Simulation summary

According to r2SCAN+rVV10, HgSnSe (space group Cmme) has a plasma frequency of 3.35 eV, a rms Fermi velocity of 9.46 ×10⁵ m/s, a resistivity times mean free path of 44.9 ×10⁻¹⁶ Ω m², a lowest plasma frequency of 2.90 eV, a highest plasma frequency of 3.97 eV and a resistivity times mean free path along best axis of 32.8 ×10⁻¹⁶ Ω m². According to r²SCAN, Zr6ZnSn (space group Pm-3) has a nearest neighbours (Zr–Zr) of 2.73 Å, a nearest neighbours (Zr–Zn) of 3.10 Å and a nearest neighbours (Zr–Sn) of 3.12 Å. According to r²SCAN, Mg5ZnGa6 (space group Immm) has a calculated band gap of 0.00 eV. According to r²SCAN, RhTe (space group P63/mmc) has an electrons per atom (filled shells, Rh 4d) of 8.3, a band centre from the Fermi level (filled shells, Rh 4d) of -2.72 eV, an electrons per atom (filled shells, Te 5s) of 1.8, a band centre from the Fermi level (filled shells, Te 5s) of -12.62 eV, an electrons per atom (filled shells, Te 5p) of 4.0 and a band centre from the Fermi level (filled shells, Te 5p) of -4.68 eV. According to r2SCAN+rVV10, ordered RbIn0.5Al0.5Se2 (space group Fddd) has a mean Bader basin volume (Rb) of 31.2 Å³, a mean Bader basin volume (In) of 20.3 Å³, a mean Bader basin volume (Al) of 6.2 Å³ and a mean Bader basin volume (Se) of 43.1 Å³. At the r²SCAN level, Zr2Ag (space group C2/m) shows a permittivity at 633 nm (ε1) of -0.18 and a permittivity at 633 nm (ε2) of 25. According to r²SCAN, CdGa4As4S (space group R3m) has a bulk modulus of 70 GPa. At the r²SCAN level, CaGaF5 (space group P212121) shows a field gradient Vzz (Ca) of -2.91 ×10²¹ V/m², a field gradient's asymmetry (Ca) of 0.99, a quadrupole coupling size (Ca) of 2.87 MHz, a highest NQR line (Ca) of 0.550 MHz, a field gradient Vzz (Ga) of -7.08 ×10²¹ V/m² and a field gradient's asymmetry (Ga) of 0.30. At the r2SCAN+rVV10 level, CeBr4 (space group C2/m) shows an electron mass (along b) of 27 m_e. According to r²SCAN, NaCa3OsO6 (space group R-3c) has a mean Bader basin volume (Na) of 7.5 Å³, a mean Bader basin volume (Ca) of 11.8 Å³, a mean Bader basin volume (Os) of 10.4 Å³ and a mean Bader basin volume (O) of 14.1 Å³. According to HSE06, TlCdPuCl6 (space group P-31c) has a calculated band gap of 3.61 eV. According to r²SCAN, MoMnP (space group P21/m) has a largest spin moment within a sphere of 2.47 μB. At the r²SCAN level, Y2MgCoC (space group P4/mmm) shows a colour CIELAB (L*) of 75, a colour CIELAB (a*) of 1, a colour CIELAB (b*) of -2 and a colour CIELAB (C*) of 2. At the r²SCAN level, CaAu2Al (space group Pnma) shows a quadrupole coupling size (Al) of 7.50 MHz and a highest NQR line (Al) of 2.25 MHz. At the r2SCAN+rVV10 level, LiPbI3 (space group P21/m) shows a mean electron mass of 0.52 m_e. At the r²SCAN level, La2Pt4AlGe3 (space group P-4m2) shows a field gradient Vzz (La) of 4.27 ×10²¹ V/m², a field gradient's asymmetry (La) of 0.82, a quadrupole coupling size (La) of 21.3 MHz, a highest NQR line (La) of 4.23 MHz, a field gradient Vzz (Al) of -1.50 ×10²¹ V/m² and a field gradient's asymmetry (Al) of 0.00. According to r2SCAN+U, Li3CoCr3O8 (space group R-3m) has a net moment of 0.00 μB/atom. According to r2SCAN+rVV10 shifted to the HSE06 gap, (C6H4O2)(C6I2F4) (space group P-1) has a refractive index at 589 nm (at 46° from b) of 1.81, a refractive index at 589 nm (at 30° from a) of 1.82 and a refractive index at 589 nm (at 37° from c) of 2.95. At the r2SCAN+rVV10 level, K2SrHgCl6 (space group R3) shows an energy above hull of 64 meV/atom, a cohesive energy of 3.25 eV/atom, a density of 3.21 g/cm³ and a formation energy with spin-orbit coupling of -2.004 eV/atom. At the r²SCAN level, AcAg2 (space group P6/mmm) shows a states at the Fermi level per eV per atom of its element (Ac 6d) of 0.94, a states at the Fermi level per eV per atom of its element (Ac 5f) of 0.15 and a states at the Fermi level per eV per atom of its element (Ag 4d) of 0.033. According to r²SCAN, Ti2TaCu6 (space group P6/mmm) has an energy of formation of -0.07 eV/atom. According to r²SCAN, La2PdPtZn (space group P21/m) has a wavelength (dip in reflectance) of 480 nm and a reflectance (dip in reflectance) of 42 %. At the r2SCAN+rVV10 level, Bi2CuS3 (space group P-1) shows an electron density of states mass of 0.96 m_e, an effective density of conduction states at 300 K of 2.4e+19 per cm³, a distance to the next conduction band of 0.21 eV, a hole mass of 0.77 m_e, a hole density of states mass of 0.77 m_e and an effective density of valence states at 300 K of 1.7e+19 per cm³. According to r2SCAN+rVV10, K2PbI2F2 (space group I4/mmm) has a calculated band gap of 3.35 eV. At the r²SCAN level, Pd2Ag2Bi (space group C2/m) shows an absorption of a small sphere in water (400 to 700 nm) of 20 μm²/μm³ and an absorption of a small sphere in water (700 to 1350 nm) of 4.9 μm²/μm³. According to r2SCAN+rVV10, Ra2TeSe (space group R-3m) has an energy of formation of -2.11 eV/atom. According to r2SCAN+rVV10, TlBaTeBr (space group R-3m) has an energy of formation of -1.54 eV/atom. At the r²SCAN level, FePt2 (space group I4/mmm) shows a field gradient Vzz (Fe) of 2.08 ×10²¹ V/m² and a field gradient's asymmetry (Fe) of 0.00. At the r2SCAN+U level, CeNiPuO6 (space group P-31c) shows an electron mass (in the ab plane) of 21 m_e and an electron mass (along c) of 9.6 m_e. According to r²SCAN, the 193Ir Mössbauer resonance in Sr2ScIr4Sn3 (space group P-4m2) has a mean isomer shift against Ir metal of 0.11 mm/s. At the HSE06 level, Tl2GaPaCl8 (space group P2/m) shows a calculated least direct gap of 1.97 eV, a calculated band gap with spin-orbit coupling of 1.77 eV and a calculated least direct gap with spin-orbit coupling of 1.80 eV. At the r²SCAN level, Ca5InAl5 (space group P-6m2) shows a field gradient Vzz (In) of 7.95 ×10²¹ V/m², a field gradient's asymmetry (In) of 0.00, a quadrupole coupling size (In) of 148 MHz and a highest NQR line (In) of 24.7 MHz.